First-principles data

[ωB97M-V/SMD//B3LYP-D4] aqueous cleavage of the Si-H bond of Si-H on the dimer of a nine-atom cage cut from Si(100) and capped with H (a cluster model of silicon) by F⁻ with NH4⁺, 1 M pre-complexed etchant, +3 explicit H2O, associative route (remark: this method missed its lab check): gas-phase electronic energy component of the Gibbs free energy of activation at 25 °C = 28.0 kJ/mol, implicit solvation contribution to the free energy barrier at 25 °C = 55.9 kJ/mol, ZPE contribution to ΔG‡ at 25 °C = -13.7 kJ/mol, ΔH_therm contribution to ΔG‡(25 °C) = 3.3 kJ/mol, -TΔS term in the Gibbs free energy barrier at 25 °C = 47.8 kJ/mol
[ωB97M-V/SMD//B3LYP-D4] Si-O bond-breaking step in wet etching of low-k OSG (modeled by the Si(CH3)(OH)2-OSiH3 cluster) by aqueous F⁻, cluster-continuum, 1 added explicit waters, etchant at 1 M, addition–elimination via an adduct (remark: this method missed its lab check; with so few waters the barrier may be far off): gas-phase electronic energy component of the Gibbs free energy of activation at 25 °C = 5.2 kJ/mol, implicit solvation contribution to the free energy barrier at 25 °C = 34.7 kJ/mol, ZPE contribution to ΔG‡ at 25 °C = -1.6 kJ/mol, ΔH_therm contribution to ΔG‡(25 °C) = -0.2 kJ/mol, -TΔS term in the Gibbs free energy barrier at 25 °C = 1.4 kJ/mol
[ωB97M-V/SMD//B3LYP-D4] aqueous oxidation of the Si-H bond of SiH2(SiH3)-H (a cluster model of silicon) by peracetic acid with HF, 1 mol dm⁻³ preassociated etchant, 3 further water molecules treated explicitly, oxidation in one elementary step (remark: this method missed its lab check): gas-phase electronic energy component of the Gibbs free energy of activation at 25 °C = 121.5 kJ/mol, implicit solvation contribution to the free energy barrier at 25 °C = -28.7 kJ/mol, ZPE contribution to ΔG‡ at 25 °C = -0.2 kJ/mol, ΔH_therm contribution to ΔG‡(25 °C) = 0.8 kJ/mol, -TΔS term in the Gibbs free energy barrier at 25 °C = 46.0 kJ/mol
[ωB97M-V/SMD//B3LYP-D4] aqueous cleavage of the Si-N bond of Si(OSiH3)3-NHSiH3 (a cluster model of silicon oxynitride) by HO2⁻ (keeping its O-O bond), 3 added explicit waters, c(etchant) = 1 mol/L, along the associative path (remark: this method missed its lab check; ωB97M-V's Si-N barriers are far below those from measured etch rates): gas-phase electronic energy component of the Gibbs free energy of activation at 25 °C = -109.9 kJ/mol, implicit solvation contribution to the free energy barrier at 25 °C = 60.9 kJ/mol, ZPE contribution to ΔG‡ at 25 °C = 16.1 kJ/mol, ΔH_therm contribution to ΔG‡(25 °C) = -3.8 kJ/mol, -TΔS term in the Gibbs free energy barrier at 25 °C = 66.2 kJ/mol
[ωB97M-V/SMD//B3LYP-D4] aqueous-phase scission of the silicon–nitrogen bond in Si(OH)3-N(CH3)SiH3 (a molecular model for SiCN) by the HF2⁻ ion, 3 added explicit waters, c(etchant) = 1 mol/L, along the associative path (remark: this method missed its lab check; ωB97M-V's Si-N barriers are far below those from measured etch rates): gas-phase electronic energy component of the Gibbs free energy of activation at 25 °C = -35.6 kJ/mol, implicit solvation contribution to the free energy barrier at 25 °C = 7.5 kJ/mol, ZPE contribution to ΔG‡ at 25 °C = 20.8 kJ/mol, ΔH_therm contribution to ΔG‡(25 °C) = -3.8 kJ/mol, -TΔS term in the Gibbs free energy barrier at 25 °C = 62.0 kJ/mol
[ωB97M-V/SMD//B3LYP-D4] the aqueous cleavage of the Si-N bond of Si(NH2)2-NH in the ring Si(NH2)2NH(SiH2NH)3 (a cluster model of silicon nitride) by water, 3 further explicit waters, in pure water, associative path (remark: this method missed its lab check; ωB97M-V's Si-N barriers are far below those from measured etch rates): gas-phase electronic energy component of the Gibbs free energy of activation at 25 °C = 27.1 kJ/mol, implicit solvation contribution to the free energy barrier at 25 °C = 2.9 kJ/mol, ZPE contribution to ΔG‡ at 25 °C = 6.4 kJ/mol, ΔH_therm contribution to ΔG‡(25 °C) = -2.2 kJ/mol, -TΔS term in the Gibbs free energy barrier at 25 °C = 50.9 kJ/mol
[ωB97M-V/SMD//B3LYP-D4] the aqueous oxidation of the Si-Ge bond of SiH2(OH)-GeH3 (a cluster model of SiGe) by H2O2 with NH3, 3 further explicit waters, etchant at 1 mol/L, its parts already together, multistep oxidation (remark: this method missed its lab check; ωB97M-V's barriers for Ge and SiGe are far above those from measured etch rates): gas-phase electronic energy component of the Gibbs free energy of activation at 25 °C = -6.5 kJ/mol, implicit solvation contribution to the free energy barrier at 25 °C = -12.7 kJ/mol, ZPE contribution to ΔG‡ at 25 °C = 8.8 kJ/mol, ΔH_therm contribution to ΔG‡(25 °C) = -1.9 kJ/mol, -TΔS term in the Gibbs free energy barrier at 25 °C = 58.0 kJ/mol
[ωB97M-V/SMD//B3LYP-D4] acidic hydrolysis of the Si-Si bond of SiH(OH)2-SiH3 (Si cluster model) by H3O⁺(aq), with 3 extra water molecules treated explicitly, 1 mol L⁻¹ etchant, direct pathway involving no adduct (remark: this method missed its lab check; probably too high, as the hydronium must stay beside the bond): gas-phase electronic energy component of the Gibbs free energy of activation at 25 °C = 244.9 kJ/mol, implicit solvation contribution to the free energy barrier at 25 °C = -167.7 kJ/mol, ZPE contribution to ΔG‡ at 25 °C = 7.8 kJ/mol, ΔH_therm contribution to ΔG‡(25 °C) = -5.2 kJ/mol, -TΔS term in the Gibbs free energy barrier at 25 °C = 61.0 kJ/mol
[ωB97M-V/SMD//B3LYP-D4] the aqueous cleavage of the Si-N bond of Si(OSiH3)2(NH2)-NHSiH3 (a cluster model of silicon oxynitride) by H3PO4 with H3O⁺, 3 further explicit waters, etchant at 1 mol/L, its parts already together, associative path (remark: this method missed its lab check; probably overstates the barrier, as another protonated group would leave first; ωB97M-V's Si-N barriers are far below those from measured etch rates): gas-phase electronic energy component of the Gibbs free energy of activation at 25 °C = 55.4 kJ/mol, implicit solvation contribution to the free energy barrier at 25 °C = -26.4 kJ/mol, ZPE contribution to ΔG‡ at 25 °C = -8.1 kJ/mol, ΔH_therm contribution to ΔG‡(25 °C) = 1.3 kJ/mol, -TΔS term in the Gibbs free energy barrier at 25 °C = -3.3 kJ/mol
[ωB97M-V/SMD//B3LYP-D4] Sn–O bond-breaking reaction of HF with the Sn(CH3)2(OH)-OSn(OH)2CH3 cluster (Sn-oxo photoresist model) in water, 3 additional explicit water molecules, 1 M etchant, pathway in which the metal first binds the incoming group (remark: this method missed its lab check; the metal has fewer neighbors than in many solids, so may react far more easily than its film; the metal may hold too few waters; ωB97M-V's barriers on metals are below measured ones; forms with a further bridge, which can be much lower, were left out): gas-phase electronic energy component of the Gibbs free energy of activation at 25 °C = 48.1 kJ/mol, implicit solvation contribution to the free energy barrier at 25 °C = -1.2 kJ/mol, ZPE contribution to ΔG‡ at 25 °C = -21.1 kJ/mol, ΔH_therm contribution to ΔG‡(25 °C) = -2.6 kJ/mol, -TΔS term in the Gibbs free energy barrier at 25 °C = 5.5 kJ/mol
[ωB97M-V/SMD//B3LYP-D4] aqueous-phase scission of the silicon–germanium bond in Si(GeH3)2(OH)-GeH3 (a molecular model for SiGe) by the NH2O⁻ ion, 3 added explicit waters, c(etchant) = 1 mol/L, along the associative path (remark: this method missed its lab check; ωB97M-V's barriers for Ge and SiGe are far above those from measured etch rates): gas-phase electronic energy component of the Gibbs free energy of activation at 25 °C = 14.7 kJ/mol, implicit solvation contribution to the free energy barrier at 25 °C = 20.7 kJ/mol, ZPE contribution to ΔG‡ at 25 °C = -1.8 kJ/mol, ΔH_therm contribution to ΔG‡(25 °C) = -3.9 kJ/mol, -TΔS term in the Gibbs free energy barrier at 25 °C = 10.4 kJ/mol
[ωB97M-V/SMD//B3LYP-D4] the aqueous cleavage of the Si-O bond of Si(OH)2F-OSi(OH)3 (a cluster model of SiO2) by water, 4 further explicit waters, in pure water, associative path (remark: this method missed its lab check): gas-phase electronic energy component of the Gibbs free energy of activation at 25 °C = -34.3 kJ/mol, implicit solvation contribution to the free energy barrier at 25 °C = 7.8 kJ/mol, ZPE contribution to ΔG‡ at 25 °C = 13.2 kJ/mol, ΔH_therm contribution to ΔG‡(25 °C) = -9.9 kJ/mol, -TΔS term in the Gibbs free energy barrier at 25 °C = 73.4 kJ/mol
[ωB97M-V/SMD//B3LYP-D4] aqueous-phase scission of the zinc–selenium bond in Zn(OH)(H2O)2-SeH (a molecular model for ZnSe) by HF, 3 additional explicit water molecules, 1 M etchant, pathway in which the metal first binds the incoming group (remark: this method missed its lab check; the metal has fewer neighbors than in many solids, so may react far more easily than its film; the metal may hold too few waters; ωB97M-V's barriers on metals are below measured ones): gas-phase electronic energy component of the Gibbs free energy of activation at 25 °C = 79.5 kJ/mol, implicit solvation contribution to the free energy barrier at 25 °C = -24.1 kJ/mol, ZPE contribution to ΔG‡ at 25 °C = -0.5 kJ/mol, ΔH_therm contribution to ΔG‡(25 °C) = -3.6 kJ/mol, -TΔS term in the Gibbs free energy barrier at 25 °C = 7.7 kJ/mol
[ωB97M-V/SMD//B3LYP-D4] the aqueous cleavage of the Ge-Si bond of GeH(OH)2-SiH3 (a cluster model of SiGe) by acid hydrolysis with H3O⁺, 3 further explicit waters, etchant at 1 mol/L, dissociative path (remark: this method missed its lab check; probably too high, as the hydronium must stay beside the bond; ωB97M-V's barriers for Ge and SiGe are far above those from measured etch rates): gas-phase electronic energy component of the Gibbs free energy of activation at 25 °C = 97.0 kJ/mol, implicit solvation contribution to the free energy barrier at 25 °C = 55.0 kJ/mol, ZPE contribution to ΔG‡ at 25 °C = 2.1 kJ/mol, ΔH_therm contribution to ΔG‡(25 °C) = -4.3 kJ/mol, -TΔS term in the Gibbs free energy barrier at 25 °C = 61.3 kJ/mol
[ωB97M-V/SMD//B3LYP-D4] Si–Si oxidation reaction between the HO2⁻ anion and the Si(SiH3)(OH)2–SiH3 molecular cluster model of silicon in water, 6 extra explicit H2O, [etchant] = 1 M, multistep oxidation pathway (remark: this method missed its lab check): gas-phase electronic energy component of the Gibbs free energy of activation at 25 °C = 47.3 kJ/mol, implicit solvation contribution to the free energy barrier at 25 °C = -16.1 kJ/mol, ZPE contribution to ΔG‡ at 25 °C = -2.6 kJ/mol, ΔH_therm contribution to ΔG‡(25 °C) = -1.3 kJ/mol, -TΔS term in the Gibbs free energy barrier at 25 °C = 6.0 kJ/mol
[ωB97M-V/SMD//B3LYP-D4] Sc–N bond breaking in ScCl2(H2O)-NHSc(OH)2(H2O) (ScN model cluster) by H2O2(aq) with its O–O bond retained, 3 additional explicit water molecules, 1 M etchant, pathway in which the metal first binds the incoming group (remark: this method missed its lab check; rough, as its top isn't a saddle; the metal has fewer neighbors than in many solids, so may react far more easily than its film; the metal may hold too few waters; ωB97M-V's barriers on metals are below measured ones; forms with a further bridge, which can be much lower, were left out): gas-phase electronic energy component of the Gibbs free energy of activation at 25 °C = 189.0 kJ/mol, implicit solvation contribution to the free energy barrier at 25 °C = -112.0 kJ/mol, ZPE contribution to ΔG‡ at 25 °C = -11.6 kJ/mol, ΔH_therm contribution to ΔG‡(25 °C) = 1.2 kJ/mol, -TΔS term in the Gibbs free energy barrier at 25 °C = -6.1 kJ/mol
[ωB97M-V/SMD//B3LYP-D4] the aqueous cleavage of the Zn-O bond of Zn(OH)(H2O)2-OZn(OH)(H2O)2 (a cluster model of an oxide of In, Ga, Zn or Sn, such as IGZO or ITO) by H3PO4, 3 further explicit waters, etchant at 1 mol/L, a path on which the metal first binds the new group (remark: this method missed its lab check; the metal has fewer neighbors than in many solids, so may react far more easily than its film; the metal may hold too few waters; ωB97M-V's barriers on metals are below measured ones; forms with a further bridge, which can be much lower, were left out): gas-phase electronic energy component of the Gibbs free energy of activation at 25 °C = 80.3 kJ/mol, implicit solvation contribution to the free energy barrier at 25 °C = -43.5 kJ/mol, ZPE contribution to ΔG‡ at 25 °C = -7.2 kJ/mol, ΔH_therm contribution to ΔG‡(25 °C) = 0.7 kJ/mol, -TΔS term in the Gibbs free energy barrier at 25 °C = -1.3 kJ/mol
[ωB97M-V/SMD//B3LYP-D4] aqueous oxidation of the Si-Si bond of Si(OH)-Si at a corner of a ten-atom cage cut from silicon and capped with H, as on a (111) face (a cluster model of silicon) by H2SO5, stepwise oxidation mechanism, with 3 additional explicit waters, etchant as a preformed complex at 1 M (remark: this method missed its lab check): gas-phase electronic energy component of the Gibbs free energy of activation at 25 °C = 12.6 kJ/mol, implicit solvation contribution to the free energy barrier at 25 °C = 31.4 kJ/mol, ZPE contribution to ΔG‡ at 25 °C = -3.9 kJ/mol, ΔH_therm contribution to ΔG‡(25 °C) = 1.3 kJ/mol, -TΔS term in the Gibbs free energy barrier at 25 °C = 54.2 kJ/mol
[ωB97M-V/SMD//B3LYP-D4] hydrolytic Si-O bond scission of Si(OH)3-OPO(OH)2 (PSG cluster) in water, assisted by H3PO4, 3 added explicit waters, c(etchant) = 1 mol/L, along the associative path (remark: this method missed its lab check): gas-phase electronic energy component of the Gibbs free energy of activation at 25 °C = 39.8 kJ/mol, implicit solvation contribution to the free energy barrier at 25 °C = -4.0 kJ/mol, ZPE contribution to ΔG‡ at 25 °C = 6.8 kJ/mol, ΔH_therm contribution to ΔG‡(25 °C) = -3.8 kJ/mol, -TΔS term in the Gibbs free energy barrier at 25 °C = 8.7 kJ/mol
[ωB97M-V/SMD//B3LYP-D4] aqueous-phase Si-C bond scission by acidic hydrolysis (H3O⁺) in the SiF3-CH2Si(OH)3 cluster model of SiC or SiCO, 3 added explicit waters, c(etchant) = 1 mol/L, along the associative path (remark: this method missed its lab check; probably too high, as the hydronium must stay beside the bond): gas-phase electronic energy component of the Gibbs free energy of activation at 25 °C = 130.2 kJ/mol, implicit solvation contribution to the free energy barrier at 25 °C = -16.0 kJ/mol, ZPE contribution to ΔG‡ at 25 °C = 6.5 kJ/mol, ΔH_therm contribution to ΔG‡(25 °C) = -8.7 kJ/mol, -TΔS term in the Gibbs free energy barrier at 25 °C = 72.9 kJ/mol
[ωB97M-V/SMD//B3LYP-D4] aqueous cleavage of the Ga-O bond of Ga(OH)2(H2O)-OSn(OH)3 (a cluster model of an oxide of In, Ga, Zn or Sn, such as IGZO or ITO) by HF2⁻, 3 additional explicit water molecules, 1 M etchant, pathway in which the metal first binds the incoming group (remark: this method missed its lab check; the metal has fewer neighbors than in many solids, so may react far more easily than its film; the metal may hold too few waters; ωB97M-V's barriers on metals are below measured ones; forms with a further bridge, which can be much lower, were left out): gas-phase electronic energy component of the Gibbs free energy of activation at 25 °C = -4.4 kJ/mol, implicit solvation contribution to the free energy barrier at 25 °C = 39.7 kJ/mol, ZPE contribution to ΔG‡ at 25 °C = 2.7 kJ/mol, ΔH_therm contribution to ΔG‡(25 °C) = -0.5 kJ/mol, -TΔS term in the Gibbs free energy barrier at 25 °C = -1.0 kJ/mol
[ωB97M-V/SMD//B3LYP-D4] Si-Si bond rupture of Si(OH)F-Si under attack by F⁻ (with NH4⁺) in aqueous solution, on an edge of a ten-atom cage of silicon with H caps, as on a (100) face (cluster model), 1 M pre-complexed etchant, +3 explicit H2O, associative route (remark: this method missed its lab check): gas-phase electronic energy component of the Gibbs free energy of activation at 25 °C = 76.2 kJ/mol, implicit solvation contribution to the free energy barrier at 25 °C = -41.4 kJ/mol, ZPE contribution to ΔG‡ at 25 °C = -4.6 kJ/mol, ΔH_therm contribution to ΔG‡(25 °C) = 0.1 kJ/mol, -TΔS term in the Gibbs free energy barrier at 25 °C = -5.1 kJ/mol
[ωB97M-V/SMD//B3LYP-D4] the aqueous cleavage of the Si-O bond of SiF3-OSiH3 (a cluster model of SiO2) by HF2⁻, 4 further explicit waters, etchant at 1 mol/L, associative path (remark: this method missed its lab check): gas-phase electronic energy component of the Gibbs free energy of activation at 25 °C = 40.7 kJ/mol, implicit solvation contribution to the free energy barrier at 25 °C = -2.7 kJ/mol, ZPE contribution to ΔG‡ at 25 °C = -5.9 kJ/mol, ΔH_therm contribution to ΔG‡(25 °C) = 3.7 kJ/mol, -TΔS term in the Gibbs free energy barrier at 25 °C = -9.9 kJ/mol
[ωB97M-V/SMD//B3LYP-D4] oxidation by H2O2(aq) combined with F⁻ of the germanium-silicon bond in the Ge(SiH3)2(OH)-SiH3 cluster used to model SiGe, stepwise oxidation mechanism, with 3 additional explicit waters, etchant as a preformed complex at 1 M (remark: this method missed its lab check; ωB97M-V's barriers for Ge and SiGe are far above those from measured etch rates): gas-phase electronic energy component of the Gibbs free energy of activation at 25 °C = -57.4 kJ/mol, implicit solvation contribution to the free energy barrier at 25 °C = 76.4 kJ/mol, ZPE contribution to ΔG‡ at 25 °C = -1.2 kJ/mol, ΔH_therm contribution to ΔG‡(25 °C) = 0.6 kJ/mol, -TΔS term in the Gibbs free energy barrier at 25 °C = 51.1 kJ/mol
[ωB97M-V/SMD//B3LYP-D4] aqueous Si-N bond cleavage of SiF2-NH in the SiF2NH(SiH2NH) ring (silicon nitride cluster model) by HF with H3O⁺, 1 M pre-complexed etchant, +3 explicit H2O, associative route (remark: this method missed its lab check; rough, as its top isn't a saddle; ωB97M-V's Si-N barriers are far below those from measured etch rates): gas-phase electronic energy component of the Gibbs free energy of activation at 25 °C = -98.2 kJ/mol, implicit solvation contribution to the free energy barrier at 25 °C = 63.4 kJ/mol, ZPE contribution to ΔG‡ at 25 °C = 12.8 kJ/mol, ΔH_therm contribution to ΔG‡(25 °C) = 3.8 kJ/mol, -TΔS term in the Gibbs free energy barrier at 25 °C = 45.4 kJ/mol
[ωB97M-V/SMD//B3LYP-D4] oxidation by aqueous peracetic acid plus HF of the Si-Si back bond of SiH2-Si on an edge of an H-capped Si10 cluster ((100) model), stepwise oxidation mechanism, with 3 additional explicit waters, etchant as a preformed complex at 1 M (remark: this method missed its lab check): gas-phase electronic energy component of the Gibbs free energy of activation at 25 °C = 84.6 kJ/mol, implicit solvation contribution to the free energy barrier at 25 °C = -21.0 kJ/mol, ZPE contribution to ΔG‡ at 25 °C = 1.7 kJ/mol, ΔH_therm contribution to ΔG‡(25 °C) = 2.0 kJ/mol, -TΔS term in the Gibbs free energy barrier at 25 °C = 53.5 kJ/mol
[ωB97M-V/SMD//B3LYP-D4] Si(OH)3-F + H3O⁺(aq) (acid hydrolysis, Si–F cleavage), 2 added explicit waters, c(etchant) = 1 mol/L, along the associative path (remark: this method missed its lab check; probably too high, as the hydronium must stay beside the bond): gas-phase electronic energy component of the Gibbs free energy of activation at 25 °C = -8.7 kJ/mol, implicit solvation contribution to the free energy barrier at 25 °C = 54.8 kJ/mol, ZPE contribution to ΔG‡ at 25 °C = -3.6 kJ/mol, ΔH_therm contribution to ΔG‡(25 °C) = 0.2 kJ/mol, -TΔS term in the Gibbs free energy barrier at 25 °C = 45.0 kJ/mol
[ωB97M-V/SMD//B3LYP-D4] aqueous-phase scission of the silicon–germanium bond in SiH2(GeH3)-GeH3 (a molecular model for SiGe) by HF, without additional explicit water molecules, etchant 1 mol L⁻¹, direct path (no adduct) (remark: this method missed its lab check; ωB97M-V's barriers for Ge and SiGe are far above those from measured etch rates): gas-phase electronic energy component of the Gibbs free energy of activation at 25 °C = 196.5 kJ/mol, implicit solvation contribution to the free energy barrier at 25 °C = -33.9 kJ/mol, ZPE contribution to ΔG‡ at 25 °C = -3.3 kJ/mol, ΔH_therm contribution to ΔG‡(25 °C) = -1.4 kJ/mol, -TΔS term in the Gibbs free energy barrier at 25 °C = 30.0 kJ/mol
[ωB97M-V/SMD//B3LYP-D4] Ge–O scission in GeH3-OH(aq) by F⁻(aq), 3 added explicit waters, c(etchant) = 1 mol/L, along the associative path (remark: this method missed its lab check; rough, as its top isn't a saddle): gas-phase electronic energy component of the Gibbs free energy of activation at 25 °C = 38.1 kJ/mol, implicit solvation contribution to the free energy barrier at 25 °C = -5.5 kJ/mol, ZPE contribution to ΔG‡ at 25 °C = 5.1 kJ/mol
[ωB97M-V/SMD//B3LYP-D4] aqueous-phase scission of the silicon–germanium bond in SiH2(GeH3)-GeH3 (a molecular model for SiGe) by the OH⁻ ion, 1 M etchant, no further explicit water, associative path (remark: this method missed its lab check; with so few waters the barrier may be far off; ωB97M-V's barriers for Ge and SiGe are far above those from measured etch rates): gas-phase electronic energy component of the Gibbs free energy of activation at 25 °C = -124.4 kJ/mol, implicit solvation contribution to the free energy barrier at 25 °C = 120.0 kJ/mol, ZPE contribution to ΔG‡ at 25 °C = 4.4 kJ/mol, ΔH_therm contribution to ΔG‡(25 °C) = -0.2 kJ/mol, -TΔS term in the Gibbs free energy barrier at 25 °C = 27.5 kJ/mol
[ωB97M-V/SMD//B3LYP-D4] Si nitride Si-N bond cleavage by OH⁻ (SiF3-N(SiH3)2 cluster, aqueous phase), 1 M etchant, no further explicit water, associative path (remark: this method missed its lab check; with so few waters the barrier may be far off; ωB97M-V's Si-N barriers are far below those from measured etch rates): gas-phase electronic energy component of the Gibbs free energy of activation at 25 °C = 72.6 kJ/mol, implicit solvation contribution to the free energy barrier at 25 °C = 40.0 kJ/mol, ZPE contribution to ΔG‡ at 25 °C = -9.6 kJ/mol, ΔH_therm contribution to ΔG‡(25 °C) = 0.6 kJ/mol, -TΔS term in the Gibbs free energy barrier at 25 °C = -3.6 kJ/mol
[ωB97M-V/SMD//B3LYP-D4] the aqueous cleavage of the Hf-O bond of Hf(OH)3-OZr(OH)3 (a cluster model of doped or mixed HfO2) by acid hydrolysis with H3O⁺, 3 further explicit waters, etchant at 1 mol/L, hydrolysis (remark: this method missed its lab check; a lower path may exist; the metal has fewer neighbors than in many solids, so may react far more easily than its film; the metal may hold too few waters; ωB97M-V's barriers on metals are below measured ones; forms with a further bridge, which can be much lower, were left out): gas-phase electronic energy component of the Gibbs free energy of activation at 25 °C = 49.6 kJ/mol, implicit solvation contribution to the free energy barrier at 25 °C = 10.6 kJ/mol, ZPE contribution to ΔG‡ at 25 °C = 1.2 kJ/mol, ΔH_therm contribution to ΔG‡(25 °C) = -5.8 kJ/mol, -TΔS term in the Gibbs free energy barrier at 25 °C = 12.1 kJ/mol